Formula  Symmetry  Case  Functional  Remark  Substitution energy [eV]
AuSiAs  P1, No. 1  tin incorporated on the silicon sublattice (site 2 of 2), 1 in 12  PET-MAD-S 1.6 (machine-learned potential)  -  0.30
HfTiMoSi6  P2  Ta substituting for Ti, 1 in 4  SevenNet-l3i5 (machine-learned potential)  -  0.33
MnRhCoSi  F-43m, No. 216  gallium incorporated on the cobalt sublattice, 1 in 8  MACE-MPA-0 (machine-learned potential)  -  1.33
Y3GaS6  Cmc21  Zn substituting for Ga, 1 in 4  GGA-PBEsol  -  1.24
Si4CGe3  P-4m2, No. 115  tin incorporated on the germanium sublattice (site 1 of 2), 1 in 12  AM05  doubtful: it includes the strain energy of another functional's geometry  0.96
Ca3Cu3Zn8  C2/m, No. 12  nickel incorporated on the zinc sublattice (5-fold site), 1 in 16  r²SCAN  -  0.40
Mg2VO4  Fd-3m, No. 227  chromium incorporated on the vanadium sublattice, 1 in 4  HSE  doubtful: it includes the strain energy of another functional's geometry  2.24
MgNb4O10  P1  Ti substituting for Nb (site 4 of 4), 1 in 8  HSE  doubtful: it includes the strain energy of another functional's geometry  -0.89
CaZrTeO6  P312, No. 149  hydrogen incorporated on the oxygen sublattice, 1 in 18  SevenNet-l3i5 (machine-learned potential)  -  3.43
ordered InP0.25As0.25Sb0.5  P-4m2, No. 115  germanium incorporated on the antimony sublattice, 1 in 8  MACE-MPA-0 (machine-learned potential)  -  0.38
Sc3SnO  Pm-3m, No. 221  hydrogen incorporated on the oxygen sublattice, 1 in 8  OFR2  doubtful: it includes the strain energy of another functional's geometry  4.58
Ta2Nb2Ru  I4/mmm, No. 139  scandium incorporated on the tantalum sublattice, 1 in 10  r²SCAN  -  0.12
Y2Pd3AgAl4  C222, No. 21  gold incorporated on the palladium sublattice (4-fold site), 1 in 9  HSE  doubtful: it includes the strain energy of another functional's geometry  0.55
cubic PdSe2  -  gallium incorporated on the palladium sublattice, 1 in 8  PET-MAD-S 1.6 (machine-learned potential)  -  0.09
RuPt12Pd3  P4/mmm, No. 123  cobalt incorporated on the platinum sublattice (site 3 of 5), 1 in 24  GGA-PBEsol  -  0.10
kyanite (Al2SiO5)  P-1  Ru substituting for Si (site 1 of 2), 1 in 4  HSE  doubtful: it includes the strain energy of another functional's geometry  8.27
Mg2AuZn3  R-3m, No. 166  copper incorporated on the magnesium sublattice, 1 in 8  GGA-PBEsol  doubtful  0.74
B2 VRu  -  copper incorporated on the vanadium sublattice, 1 in 16  PET-OMat-S (machine-learned potential)  -  -0.23
Y3Pd2  R-3  Zr substituting for Y (10-fold site), 1 in 18  GGA-PBEsol  -  0.63
AgSbS2  Pnma, No. 62  phosphorus incorporated on the antimony sublattice, 1 in 8  r²SCAN+rVV10+SOC  -  0.48
Ba2SrGa  P4/mmm, No. 123  lanthanum incorporated on the barium sublattice, 1 in 16  r²SCAN+SOC  doubtful: it includes the strain energy of another functional's geometry  0.03
MnGaGe  P4/nmm, No. 129  copper incorporated on the germanium sublattice, 1 in 8  r²SCAN  doubtful  0.30
AlH3  Cmcm, No. 63  germanium incorporated on the aluminum sublattice (site 1 of 2), 1 in 18  r²SCAN  -  3.16
Ca2BiSbO6  R-3, No. 148  tin incorporated on the antimony sublattice, 1 in 4  HSE  doubtful: it includes the strain energy of another functional's geometry  1.39